{"formula": "RbSb2Po4", "sg": "P-1", "case": "interstitial H, in the growth that favours it most", "xc": "r2SCAN+rVV10 with HSE06 band edges", "remark": "further charges may be stable", "charge-state +1 formation energy (E_F at the VB maximum) [eV]": 1.27, "charge-state -1 formation energy (E_F at the VB maximum) [eV]": 2.12}
{"formula": "LiIO3", "sg": "Pna21", "case": "(110) surface, ending in O over I and O, from the bulk band edges", "xc": "HSE06 hybrid DFT", "ionisation energy [eV]": 6.7}
{"formula": "wurtzite aluminum nitride", "case": "Li_{Al}–Sc_{Al}", "xc": "HSE06 hybrid DFT", "association energy for Li_{Al}⁺ + Sc_{Al}⁰ ⇌ (Li_{Al}–Sc_{Al})⁺ (energy cost of separating the pair) [eV]": 0.06, "association energy for Li_{Al}⁰ + Sc_{Al}⁰ ⇌ (Li_{Al}–Sc_{Al})⁰ (energy cost of separating the pair) [eV]": 0.10, "association energy for Li_{Al}⁻ + Sc_{Al}⁰ ⇌ (Li_{Al}–Sc_{Al})⁻ (energy cost of separating the pair) [eV]": 0.08, "association energy for Li_{Al}²⁻ + Sc_{Al}⁰ ⇌ (Li_{Al}–Sc_{Al})²⁻ (energy cost of separating the pair) [eV]": 0.13}
{"formula": "Sr3Ga3SbSi2O14", "sg": "P321", "case": "Ga vacancy", "xc": "r2SCAN with HSE06 band edges", "(3+/2+) level relative to the valence band maximum [eV]": 0.81, "(3+/2+) level's depth below the conduction band minimum [eV]": 4.70, "(2+/+) level relative to the valence band maximum [eV]": 1.49, "(2+/+) level's depth below the conduction band minimum [eV]": 4.02, "(2−/3−) level relative to the valence band maximum [eV]": 2.95, "(2−/3−) level's depth below the conduction band minimum [eV]": 2.56}
{"formula": "Ba3Se4I2", "sg": "C2/c", "case": "(110) surface, ending in BaI over Se, from the bulk band edges", "xc": "r2SCAN+rVV10", "electron affinity (EA) [eV]": 2.4}
{"formula": "cerium palladium antimonide CePdSb₂", "sg": "P4/nmm", "case": "(101) surface plane, Sb termination above PdSb", "xc": "r2SCAN meta-GGA", "directionally averaged tensile surface stress [N/m]": 0.6}
{"formula": "BaZn2(BO3)2", "sg": "P212121", "case": "(011) surface, ending in Zn over BO4, from the bulk band edges", "xc": "r2SCAN meta-GGA", "electron affinity (EA) [eV]": 2.3}
{"formula": "2H-WSe2", "sg": "P63/mmc", "case": "Mg on W's site", "xc": "DD-RSH-CAM", "remark": "further charges may be stable", "zero-phonon line (ZPL) for electron capture at q = 0 [eV]": 1.17, "Franck–Condon relaxation energy on electron trapping by the 0 charge state [eV]": 0.06, "free-to-bound emission peak (radiative electron capture, initial q = 0) [eV]": 1.11, "spectral width of the emission at T = 300 K (e⁻ capture, initial q = 0) [eV]": 0.13}
{"formula": "molybdenum trioxide-II", "sg": "P2₁/m", "case": "V_{O}⁰, Wyckoff 2e, x = 0.6, y = 0.25, z = 0.18, oxygen-rich growth conditions", "xc": "r2SCAN+rVV10", "E_form [eV]": 3.1}
{"formula": "CuAu-ordered GaAlAs2", "sg": "P-4m2", "xc": "r2SCAN meta-GGA", "calculated E_g [eV]": 1.5}
{"formula": "Pd2Se3", "sg": "Cmcm", "case": "(010) surface, ending in 2 Se over Se, from the bulk band edges", "xc": "HSE06 hybrid DFT", "ionisation energy [eV]": 5.5}
{"formula": "AgCuHgSiS₄", "sg": "I-4", "case": "(101) surface plane, a half-occupied layer of Hg termination above S, from the bulk band edges", "xc": "r2SCAN meta-GGA", "ionisation energy [eV]": 5.3}
{"formula": "Si2N2O", "case": "Ni migration by the interstitial mechanism, orthorhombic, charge 0", "xc": "HSE06 hybrid DFT", "remark": "this method missed its lab check", "ΔE_m ([0 0 1] direction) [eV]": 0.61}
{"formula": "magnesium iridium oxide MgIr₂O₆", "sg": "P4₂/mnm", "case": "(110) surface plane, 2 O termination above O", "xc": "r2SCAN meta-GGA", "work function φ [eV]": 6.2}
{"formula": "potassium praseodymium sulfide KPrS₂", "sg": "R-3m", "case": "(10-11) surface plane, a half-occupied layer of K termination above S, from the bulk band edges", "xc": "HSE06 hybrid DFT", "remark": "4f levels left out", "ionisation energy [eV]": 5.2}
{"formula": "V₃(P₂S₆)₂", "sg": "C2", "case": "(101) surface plane, a half-occupied layer of S termination above 2 P, a half-occupied layer of S and V₃S₈", "xc": "r2SCAN+rVV10", "outward relaxation of surface S atoms relative to the slab center [Å]": -0.33}
{"formula": "zincblende gallium arsenide", "case": "Zn_{Ga}–V_{As}", "xc": "r2SCAN meta-GGA", "remark": "the host may rearrange around Zn_Ga–v_As(-2)", "metastable (−/2−) level relative to the valence band maximum [eV]": 0.88}
{"formula": "sphalerite-type cadmium telluride", "case": "Ag_{Cd}–V_{Te}", "xc": "HSE06 hybrid DFT", "net magnetic moment of the defect with charge +1 [μB]": 0, "net magnetic moment of the defect with charge -1 [μB]": 0}
{"formula": "calcium ferrite-type MgAl2O4", "sg": "Pnma", "case": "interstitial O, in the growth that favours it most", "xc": "r2SCAN with HSE06 band edges", "remark": "further charges may be stable", "defect formation enthalpy with the Fermi energy at midgap [eV]": 3.53}
{"formula": "tungsten nickel boride W₃NiB₃", "sg": "Cmcm", "case": "(100) surface plane, W₃NiB₃ termination above W₃NiB₃", "xc": "r2SCAN meta-GGA", "directionally averaged tensile surface stress [N/m]": 3.1}
{"formula": "Ti₈GeSi₇", "sg": "P-1", "case": "(001) surface plane, Ti₄GeSi₃ termination above Ti₄Si₄", "xc": "r2SCAN meta-GGA", "work function φ [eV]": 4.0}
{"formula": "LaSiP₃", "sg": "P2₁/c", "case": "vacancy-mediated La self-diffusion, ion charge: 3, path: the easiest that leads in all three directions", "xc": "r2SCAN on a learned potential's paths", "3D migration barrier [eV]": 3.73}
{"formula": "ecandrewsite (zinc metatitanate)", "case": "Oᵢ", "xc": "r2SCAN with HSE06 band edges", "N_unpaired (q = +1)": 1, "N_unpaired (q = 0)": 0.00, "N_unpaired (q = -2)": 0.00}
{"formula": "4H-silicon carbide", "sg": "P6₃mc", "case": "Mg_{Si}–P_{C}", "xc": "HSE06 hybrid DFT", "association energy for Fermi level at the valence band maximum (energy cost of separating the pair) [eV]": 0.28, "association energy for Fermi level in the middle of the gap (energy cost of separating the pair) [eV]": 1.07, "association energy for Fermi level at the conduction band minimum (energy cost of separating the pair) [eV]": 1.07, "association energy for neutral pair from neutral constituents (energy cost of separating the pair) [eV]": 3.23}